Computed values

formula & symmetry & method & remark & ΔE$_{mix}$ vs. P2/m Sc$_{4}$InAl$_{3}$N$_{8}$ and P2/m Sc$_{4}$InGa$_{3}$N$_{8}$ [meV atom⁻¹] \\
\hline
Sc4InAlGa2N8 & P2/m & PBEsol & doubtful: the cell and its end members may not have kept one structure & 1.976 \\